{"formula": "initially bare diamond(100), with symmetric dimers (2×1), after adsorbing 7.9 HCl per nm²", "case": "removal of one surface atom as CCl(g), 1.01 nm² surface cell", "xc": "r²SCAN+rVV10", "remark": "not checked against measurements; an upper bound; r2SCAN+rVV10's magnetism here may be an artefact", "removal energy (at the easiest site found, with any ligands taken from the surface) [eV]": 9.16}
{"formula": "Si(111), with one F on each top Si atom, after adsorbing 3.5 F per nm²", "case": "removal of one surface atom as SiF3(g), 1.15 nm² cell", "xc": "RPBE//r²SCAN+rVV10", "remark": "not checked against measurements; a rebuilt layer, which a real surface needn't reach; an upper bound", "removal energy (at the easiest site found, with any ligands taken from the surface) [eV]": 2.54}
{"formula": "H-passivated Ge(111) slab, one H per top Ge atom, with 1.6 H per square nanometre adsorbed on it", "case": "removal of one surface atom as GeH4(g), 1.25 nm² surface cell", "xc": "RPBE//r²SCAN+rVV10", "remark": "not checked against measurements; a rebuilt layer, which a real surface needn't reach; an upper bound", "removal energy (at the easiest site found, with any ligands taken from the surface) [eV]": 1.41}
{"formula": "AlN(10-10), with one F on each top Al and one H on each top N, after replacing 3.2 N per nm² by 3 F each", "case": "removal of one surface atom as AlF3(g), 0.93 nm² cell", "xc": "HSE06//r²SCAN+rVV10", "remark": "not checked against measurements; a rebuilt layer, which a real surface needn't reach; an upper bound", "removal energy (at the easiest site found, with any ligands taken from the surface) [eV]": 1.86}